Computed values

Crystal & Case & Method & Remark & Result \\
\hline
H at the (530)[001] Σ17 symmetric tilt GB in bcc Mo & most stable site, one solute atom per 0.87 nm² & r2SCAN & - & shortest H-Mo distance from the solute 1.97 Å; Bader charge of the H solute -0.49 e; Voronoi volume of the H solute 10.0 Å³ \\
tetragonal MoSi$_2$(110)/TiN(111) CSL heterointerface (Ti-terminated TiN) with interstitial H & most stable site, one solute atom per 0.71 nm², matched at 4:9 surface cells, rotated by 0.1°, TiN strained by 0.9% and 0.6% & r2SCAN & an idealized interface, with no sites tried inside the TiN & shortest H-Mo distance from the solute 1.81 Å; shortest H-Ti distance from the solute 1.90 Å; shortest H-N distance from the solute 2.50 Å; Bader charge of the H solute -0.61 e; Voronoi volume of the H solute 8.9 Å³ \\